4H-carborundum, vanadium replacing Si next to B replacing Si, 4H, Q = 0, Si–C bonds of 1.89–1.90 Å (4 bonds) at one Si site and 1.88–1.89 Å (4 bonds) at the other
functional: r2SCAN meta-GGA
remark: such values missed their lab check
initial-state Si 2p binding-energy shift from the perfect crystal (one atom 3.8 Å from the defect's centre): -0.12 eV
initial-state Si 2p binding-energy shift from the perfect crystal (mean over 2 atoms 4.0 Å from the defect's centre): -0.16 eV
initial-state Si 2p binding-energy shift from the perfect crystal (mean over 2 atoms 4.1 Å from the defect's centre): 0.16 eV
initial-state Si 2p binding-energy shift from the perfect crystal (mean over 2 atoms 4.3 Å from the defect's centre): -0.16 eV
initial-state Si 2p binding-energy shift from the perfect crystal (one atom 4.7 Å from the defect's centre): 0.17 eV